{"formula": "clean TiN(100) surface", "case": "surface Ti atom (bonded to 5 N, and to N of the adsorbate; 0.2 Å above the adsorbate-free surface's top heavy atom) beside the adsorbed product of the step Hf(NMe2)4 → Hf(NMe2)3* + NMe2*, at a coverage of 0.86/nm²", "xc": "PBEsol ΔSCF on r2SCAN+rVV10 geometries", "remark": "its lab check passed, but had no case like this; the program warned about the relaxation's electronic state; its calibration, in a metal, may not carry over; the product may have lower forms", "Ti 2p3/2 core-level binding energy relative to EF (calibrated against one experimental peak) [eV]": 455.16}
{"formula": "bare C54-TiSi2(001)", "case": "surface Ti atom (bonded to 7 Si, and to F and 2 C of the adsorbate; 0.2 Å above the adsorbate-free surface's top heavy atom) beside reacted hexafluorobutadiene (split into C4F3 (on Si and Ti) and 3 × F (on Ti)), coverage 0.64 per nm²", "xc": "RPBE ΔSCF on r2SCAN+rVV10 geometries", "remark": "its lab check passed, but had no case like this; the thin slab distorts; the surface is metastable, as it has a lower form; its calibration, in a metal, may not carry over; other products may be lower", "Ti 2p3/2 core-level binding energy relative to EF (calibrated against one experimental peak) [eV]": 454.49}